Simulation summary

Compound  Space group  Method  Result
Fr₂NbF₆ (francium niobium fluoride)  C2/m  r2SCAN meta-GGA  magnetization 0.064 T
Mn-Co-Ga compound MnCo₄Ga₃  Pmmm  r2SCAN meta-GGA  magnetization 0.63 T; spin polarisation at the Fermi level 46 %